First-principles data

formula & functional & net change in energy since the start [eV] \\
\hline
Si: the Si(001) surface with 1 Cl, 3 Ge and 2 Si added, structure 5c4773 & PBEsol & -0.35 \\